| crystal | symmetry | system | functional | result |
|---|---|---|---|---|
| KLaZr2O6 | C2/m | - | HSE06+BSE | refractive index at 589 nm with excitons 1.915 |
| tetragonal In2ZnY | P4/nmm | - | PET-OMAD-S (machine-learned potential) | elastic constant C44 17.84 GPa; Poisson's ratio (Hill average) 0.303; longitudinal speed of sound in a polycrystal 3.628 km/s; transverse speed of sound in a polycrystal 1.929 km/s; elastic Debye temperature 227.7 K |
| KTlI2 | R-3m | at 4 GPa | hybrid DFT (HSE06) | volume 37 Å³ per atom |
| tetragonal CH4N2Se | P4/nmm | pressurized to 0.5 GPa | PBEsol+D3(BJ) | electron effective mass 0.77 electron masses |